Calculated properties

the reaction RuF5* → RuF4* + F* on Al-terminated RuAl(100) precovered with 5.6 CH3 per nm², 1.07 nm² cell by harmonic transition-state theory on r2SCAN+rVV10//rev-vdW-DF2 (remark: the same calculation in rev-vdW-DF2 missed its lab check on clean surfaces' barriers; the layer rearranges into a higher form than its reference, and a lower one may exist) → log₁₀ of the forward rate constant k<sub>f</sub> (s⁻¹) at 200 °C 6.1, log₁₀ of the forward rate constant k<sub>f</sub> (s⁻¹) at 300 °C 7.4, log₁₀ of the forward rate constant k<sub>f</sub> (s⁻¹) at 400 °C 8.3, log10 of the reverse rate constant in s⁻¹ at 300 °C, per site at unit coverages -7.4